Calculated properties

Crystal	Theory	Remark	Allen-Feldman thermal conductivity at 300 K [W/(m K)]	Thermal diffusivity at 300 K [mm²/s]
amorphous HZO (Zr:Hf = 54:46)	r2SCAN+rVV10	a learned potential made the glass; this method failed its lab check; its conductivities tend to be low	0.879	0.354
amorphous (Ge0.7Zr0.3)O2	r2SCAN+rVV10	a learned potential made the glass; this method failed its lab check; its conductivities tend to be low	0.694	0.324
amorphous germanium-silicon-sulfur (17 at.% Ge, 33 at.% Si and 50 at.% S)	r2SCAN+rVV10	a learned potential made the glass; this method failed its lab check; its conductivities tend to be low	0.250	0.185
amorphous C:H (22 at.% H, ρ = 1.854 g/cm³)	r2SCAN+rVV10	a learned potential made the glass; this method failed its lab check; its conductivities tend to be low	1.17	0.726